DFT results

Crystal  Symmetry  Theory  Remark  Energy of mixing ΔE_mix (reference states: NbCo2 and NbNi2, both in space group P63/mmc) [meV atom⁻¹]
Nb4CoNi7  P-3m1  DFT-r2SCAN  doubtful: it includes the strain energy of another functional's geometry  15.00